Computed values

Ni2Ru3Fe3Co8 in Fmm2, No. 42 by PBEsol (remark: doubtful: the cell and its end members may not have kept one structure) -> energy relative to the composition-weighted average of Co4Fe3Ni and Co4Ru3Ni in their P-4m2 forms 25.97 meV/atom